Task: estimate the r2SCAN+D3(BJ) result for BaPbI (space group R-3m).
Answer: elastic constant C44 9.04 GPa and Poisson's ratio (Hill average) 0.297